Calculated properties

| Crystal | Symmetry | System | Method | Remark | Result |
|---|---|---|---|---|---|
| the reaction CHCHCCHCHCHO* → CHCHCCHCHCO* + H* on Rh(100) | - | - | rev-vdW-DF2 | this method missed its lab check | activation barrier from the adsorbed reactant 0.22 eV |
| gaseous NiH(iPr-amd) | - | name: (N,N'-diisopropylacetamidinato)hydridonickel | PBE0-D3(BJ)//ωB97X-D3(BJ) | not checked against measurements; a ground state's spin is unsure | adiabatic ionization energy 7.07 eV |
| amorphous InZnO_x (In/Zn = 5/1) | - | O atom (neighbours Zn at 2.11 Å (which has 5 O), In at 2.14 Å (6 O), In at 2.16 Å (5 O), In at 2.23 Å (6 O)), melt-quench model no. 6, without defects, 1 eV smearing, energy calibration from the experimental ZnO peak position | r²SCAN with half a core hole | not checked against measurements; a learned potential made the glass | peak cross-section of the O K-edge absorption (1st of 3 peaks) 1.22 Mb; peak cross-section of the O K-edge absorption (2nd of 3 peaks) 0.91 Mb; peak cross-section of the O K-edge absorption (3rd of 3 peaks) 0.51 Mb |
| Ge (germanium) | - | Bi_Ge–S_Ge, at the measured lattice, charge 0, spin 1/2, about Cs symmetry, nucleus: Ge with 3 Ge at 2.43 to 2.45 Å and 1 Bi at 2.72 Å, 6.18 Å from the atom with the most spin | HSE06 | this charge is never the stable one; sensitive to the k-mesh; rough, as it's sensitive to the k-mesh; the isotropic part lacks core polarization | principal ⁷³Ge hyperfine value (smallest in size) -25.5 MHz; principal ⁷³Ge hyperfine value (middle in size) -25.6 MHz; principal ⁷³Ge hyperfine value (largest in size) -28.3 MHz |
| single P atom adsorbed on Pt(100) | - | - | transition-state theory on r²SCAN+rVV10 | this method missed its lab check on barriers | rate per path of hopping in the easiest direction (25 °C) 2.9e-11 s⁻¹; rate per path of hopping in the easiest direction (100 °C) 1.4e-06 s⁻¹; rate per path of hopping in the easiest direction (250 °C) 0.29 s⁻¹; rate per path of hopping in the easiest direction (400 °C) 260 s⁻¹ |
| rutile GeO2 | P42/mnm | Tc on Ge's site, charge -1, spin 1, about D2h symmetry, nucleus: O with 3 Ge at 1.85 to 1.93 Å, 3.47 Å from the atom with the most spin, mean of 4 alike | DD-PBE0 on HSE06 geometries | - | isotropic ¹⁷O hyperfine coupling a -0.72 MHz; axial ¹⁷O hyperfine coupling b (A∥ = a + 2b) -0.27 MHz; quadrupole coupling eQVzz/h of ¹⁷O 7.95 MHz; net spin on the atom (in its Voronoi cell) 0.000 electrons |
| cubic ordered AlSb0.125As0.875 | #216 | W_i, ordered compound, μ_i set to the pure elements | HSE06 | a lower state may be missing; a hybrid suits this metal reservoir poorly; not checked against measurements | formation energy with Fermi level in mid gap 3.95 eV; most stable charge with Fermi level in mid gap 1 e; formation energy with Fermi level at valence band top (charge +2) 2.77 eV; formation energy with Fermi level at valence band top (charge +1) 3.12 eV; formation energy with Fermi level at valence band top (charge 0) 4.14 eV |
| clean anatase TiO2(101) | - | reaction N2H4 → NHNH2* + H* (dissociative adsorption), lateral cell size 1.16 nm² | transition-state theory on HSE06-D3(BJ)//r²SCAN+rVV10 | r2SCAN+rVV10 missed its lab check on barriers; a higher saddle may lie on the way | log10 of the rate of crossing the barrier in s⁻¹ (from the gas at 1 Torr, per free site, 400 °C) 2.8; log10 of the rate constant of crossing the barrier in s⁻¹ (from the adsorbed state, 100 °C) -2.6; log10 of the rate constant of crossing the barrier in s⁻¹ (from the adsorbed state, 200 °C) 0.5; log10 of the rate constant of crossing the barrier in s⁻¹ (from the adsorbed state, 300 °C) 2.5; log10 of the rate constant of crossing the barrier in s⁻¹ (from the adsorbed state, 400 °C) 3.9 |
| amorphous InZnO_x (In/Zn = 1/5) | - | In atom (neighbours O at 2.14, 2.17, 2.23, 2.31 and 2.34 Å; H at 1.81 Å; nearest metal Zn at 2.75 Å; 1.81 Å from the defect) at interstitial H (charge -1; as H on metal; nearest metals In at 1.8 Å, Zn at 1.8 Å, Zn at 2.8 Å, Zn at 2.9 Å and Zn at 3.0 Å) | r²SCAN ΔSCF | not checked against measurements; a learned potential made the glass; usually not the lowest form at this charge; without the cell's charged background, about 0.2 eV higher per unit of positive charge | core-level In 3d binding-energy shift (relative to its element's mean in the defect-free film) -0.45 eV |
| amorphous Ga-Zn oxide (Ga:Zn = 1:1) | - | O atom (bonded to 1 Ga and 3 Zn; 3.14 Å from the defect) at interstitial H (charge -1; as a hydroxyl; nearest metals Ga at 2.4 Å, Zn at 2.5 Å, Zn at 2.5 Å, Ga at 2.8 Å and Ga at 3.0 Å) | r2SCAN | not checked against measurements; a learned potential made the glass; metals trap two of the electrons; without the cell's charged background, about 0.2 eV higher per unit of positive charge; with the core hole its sign may differ | initial-state O 1s binding-energy shift (relative to its element's mean in the defect-free film) 0.30 eV; initial-state O 1s binding-energy shift (relative to the same atom without the defect) -0.15 eV |
| non-crystalline In–Ga–Zn oxide with [In]:[Ga]:[Zn] = 1:1:2 | - | O atom (bonded to 1 In, 1 Ga and 1 Zn; 3.92 Å from the defect) at an O vacancy holding one H (charge +1; as H on metal; the missing O was bonded to 1 In and 2 Zn; nearest metals Zn at 1.9 Å, Zn at 1.9 Å, In at 2.8 Å, Ga at 3.2 Å and Ga at 3.4 Å) | HSE06 on r²SCAN geometries | such values missed their lab check; a learned potential made the glass | quadrupole coupling C_Q of ¹⁷O 5.57 MHz |
| bare Mo(110) | - | N atom (in C8H24N4Ta; bonded to 2 C and Ta, and to Mo of the surface; N-C 1.46 to 1.47 Å, N-Ta 2.15 Å, N-surface Mo 2.27 Å) of reacted Ta(NMe2)5 (split into C8H24N4Ta (on Mo) and C2H6N (on Mo)), coverage 0.89 per nm² | PBEsol ΔSCF on r²SCAN+rVV10 geometries | not checked against measurements; other products may be lower | core-level N 1s binding-energy shift (relative to N bonded to 2 C and Ta in gaseous Ta(NMe2)5, a mean over 5 such atoms, after adding the adsorbate-free surface's work function) 0.80 eV |
| diffusion of the W vacancy along the (112)[1-10] symmetric tilt grain boundary in C11b WSi2 | - | - | RPBE | not checked against measurements | segregation energy from the same defect in bulk WSi2 (negative if bound) -0.74 eV |
| a bilayer of HfSSe (S-Hf-Se from the bottom) on SnS2 in AbC BcA stacking | - | sites lettered from the bottom, anions in capitals, strained to a common lattice | optB86b-vdW | not checked against measurements | valence band maximum relative to the vacuum above -5.865 eV; conduction band minimum relative to the vacuum above -5.409 eV |
| first transition state in the aqueous cleavage of the Hf-O bond of Hf(OH)3-OZr(OH)3 (a cluster model of doped or mixed HfO2) by HF2⁻ | - | 3 further explicit waters, etchant at 1 mol/L, a path on which the metal first binds the new group; at this point: Hf-F forms and H transfer | ωB97M-V/SMD//B3LYP-D4 | - | Hf-O Wiberg bond order (bond to the leaving group) 0.43; intrinsic atomic orbital charge on the central Hf 1.74 e; intrinsic atomic orbital charge on the leaving O -0.83 e; Hf-F Wiberg bond order (forming bond) 0.07 |
| a-Si:H with 10 at.% H (H12Si108 model) | - | reaction Si-Si + HCl → Si-Cl + H-Si of one molecule with one Si-Si bond, on average for 2 bonds taken as representative | r²SCAN on r²SCAN+rVV10 geometries | barely checked against measurements; a learned potential made the glass; some cells of the glass have a lower form; probably about 0.2 eV too low, to judge by coupled cluster on molecules; many such bonds gave no path; the molecule may have easier ways to react; at some sites the attacked bond doesn't fully break | transition-state energy (relative to the free gas and the empty glass) 1.10 eV |
| zinc blende Al0.75Sc0.25N co-doped with 4.17% Zn and 4.17% Zr on the cation sites | - | zero stress, one Al32Sc12Zr2Zn2N48 special quasirandom structure (SQS) | r²SCAN+rVV10 | - | mean Bader charge of Al 2.48 e; mean Bader charge of Sc 1.86 e; mean Bader charge of Zn 1.05 e; mean Bader charge of Zr 2.27 e; mean Bader charge of N -2.26 e |
| Be-alloyed rock-salt MgO containing 6 Be in place of Mg per 16 formula units | - | single SQS, zero stress, space group P1, pseudocubic axes with a ≤ b ≤ c | r²SCAN+rVV10 | this method missed its lab check; the rock-salt cell is probably only metastable; the rock-salt cell is far from its ideal form | soft-mode frequency along a 175 cm-1; soft-mode frequency along c 693 cm-1; soft-mode share of the ionic permittivity along a 0.12; soft-mode share of the ionic permittivity along b 0.18; soft-mode share of the ionic permittivity along c 0.13 |
| Me-amd/RuAl(110) (Al/Ru-terminated) | - | 1.77 nm² cell, Me-amd: N,N'-dimethylacetamidinate | RPBE//rev-vdW-DF2 | not checked against measurements; a forced packing, past saturation | mean formation energy per adsorbate (3.9 per nm², against CH4(g), NH3(g) and H2(g)) 6.14 eV |
| amorphous InGaO_x (In/Ga = 1/2) | - | O atom (bonded to 3 Ga; 2.96 Å from the defect) at an O vacancy holding two H (charge +2; as one H on metal and a hydroxyl; the missing O was bonded to 3 Ga; nearest metals Ga at 1.8 Å, Ga at 2.3 Å, Ga at 2.7 Å, Ga at 3.0 Å and Ga at 3.0 Å) | r2SCAN | such values missed their lab check; a learned potential made the glass | quadrupole coupling C_Q of ¹⁷O 6.52 MHz; field-gradient asymmetry η 0.26 |
| diamond cubic Si | Fd-3m | Bi on Si's site next to Te on Si's site, charge +1, atom: Te with 6 Si at 2.55 to 3.18 Å and 1 Bi at 3.23 Å, part of the defect | r²SCAN ΔSCF | such values missed their lab check, which had only other elements; one k-point can split like atoms by about 0.3 eV | core-level Te 3d binding-energy shift (relative to Te on Si's site at charge +2) -1.29 eV; initial-state part of the Te 3d shift (relative to Te on Si's site at charge +2) -1.22 eV; final-state (screening) part of the Te 3d shift (relative to Te on Si's site at charge +2) -0.07 eV |
| gas-phase dissociation Mg(OH)(hfac) → Mg(hfac) + OH | - | hfac: hexafluoroacetylacetonato | ωB97M-V//ωB97X-D3(BJ) | not checked against measurements | bond dissociation energy at 0 K 4.88 eV |
| 4H-silicon carbide | #186 | complex formed by magnesium substituting for silicon and vanadium substituting for silicon, 4H polytype, charge -2, C1 symmetry, local vibrational mode: the 3rd highest of 4, mostly of atoms other than the defect's Mg, in a phonon gap | RPBE at r²SCAN's lattice | its lab check passed, but had no case like this | harmonic wavenumber 691 cm-1 |
| amorphous InZnO_x (In/Zn = 2/1) | - | In atom (bonded to 4 O and 1 H; to 5 O without the defect; 1.93 Å from the defect) at an O vacancy holding one H (charge +1; as H on metal; the missing O was bonded to 1 In and 2 Zn; nearest metals Zn at 1.9 Å, In at 1.9 Å, Zn at 2.4 Å, In at 3.4 Å and In at 3.5 Å) | r2SCAN | such values missed their lab check, which had only other elements; a learned potential made the glass | quadrupole coupling C_Q of ¹¹⁵In -277 MHz; field-gradient asymmetry η 0.47 |